Computed values

SevenNet-0 (machine-learned potential) predicts that coesite (SiO2) has a ΔH_f of -2.81 eV atom⁻¹. Experimentally, it has a formation enthalpy of -906 kJ/mol (coesite).